Computed values

Q: What does HSE06 give for CsTaI6 [C2/m, #12]?
A: The average distance from the I site to its first coordination shell is 2.746 Å.